First-principles data

NaYbS2 (R-3m, #166) was studied in DFT (r2SCAN), where its states at Fermi level with spin-orbit coupling equals 0.53 per eV per atom.